Simulation summary

Compound, Symmetry, Case, Functional, Result
PtSrGe, #198, -, LDA, average DOS within approximately ±0.4 eV of the Fermi level 0.259 states/eV per atom
Ca2SiTe4, Cmmm, -, r2SCAN, average DOS within approximately ±0.4 eV of the Fermi level 0.214 states/eV per atom
Pt2Ni3AgAl6, Amm2, -, rev-vdW-DF2, average DOS within approximately ±0.4 eV of the Fermi level 0.332 states/eV per atom
Al2FeSc, #63, (001)-layered antiferromagnetic order, r2SCAN, average DOS within approximately ±0.4 eV of the Fermi level 0.658 states/eV per atom; largest atomic spin magnetic moment 1.793 μ_B
AuMn3Nb2, #194, -, r2SCAN, average DOS within approximately ±0.4 eV of the Fermi level 0.875 states/eV per atom
Ni6TeSe7, #8, -, rVV10, average DOS within approximately ±0.4 eV of the Fermi level 0.545 states/eV per atom
WTa2Hf3N6, #156, uniaxial strain ε = +1.5% along [11-20], WC, average DOS within approximately ±0.4 eV of the Fermi level 0.333 states/eV per atom
ZrCoSi, Pnma, -, PBEsol, average DOS within approximately ±0.4 eV of the Fermi level 0.709 states/eV per atom
Sn3U, #123, +3% isotropic strain within the (110) plane, r2SCAN, average DOS within approximately ±0.4 eV of the Fermi level 0.686 states/eV per atom; largest atomic spin magnetic moment 2.478 μ_B
ZnNi9P2, #123, -, PBEsol, average DOS within approximately ±0.4 eV of the Fermi level 0.808 states/eV per atom; VRH shear modulus G 89.32 GPa; E_Hill 236.5 GPa; elastic stiffness coefficient c11 311.3 GPa; elastic stiffness coefficient c12 182.5 GPa; elastic stiffness coefficient c13 179.9 GPa
Sn4Cu4Pt3NiSc4, #215, +3% isotropic strain within the (001) plane, LDA, average DOS within approximately ±0.4 eV of the Fermi level 0.366 states/eV per atom
NiPt5, #123, (100)-layered antiferromagnetic order, PBEsol, average DOS within approximately ±0.4 eV of the Fermi level 1.577 states/eV per atom; largest atomic spin magnetic moment 0.000 μ_B
Ni4Te3SO4, #107, (110)-layered antiferromagnetic order, PBEsol, average DOS within approximately ±0.4 eV of the Fermi level 0.651 states/eV per atom; electron spin polarization in an energy window around EF -12.29 %; largest atomic spin magnetic moment 0.878 μ_B; relative energy E_rel (FM-initialized state taken as zero) 0.02 meV per Ni atom
V10Si6C, #162, -, PBEsol, average DOS within approximately ±0.4 eV of the Fermi level 0.697 states/eV per atom
Nb2SeS, #8, "biaxially strained by +2% in the (001) plane, cell otherwise fixed", PBEsol, average DOS within approximately ±0.4 eV of the Fermi level 0.670 states/eV per atom; strain energy per atom 15.76 meV atom⁻¹; average of the two in-plane principal stresses (tension taken as positive) 7.805 GPa
HfGa2-type Al2Ti, -, pressure: 15 GPa, SOGGA, average DOS within approximately ±0.4 eV of the Fermi level 0.405 states/eV per atom